Calculated properties

Ag at the Σ3 (112)[1-10] symmetric tilt grain boundary (coherent twin) in bcc Mo, 1.37 solute atoms per nm²
functional: r²SCAN
remark: this method missed its lab check
most negative segregation energy among the sites, from the most stable site in bulk Mo (negative = attractive): -0.39 eV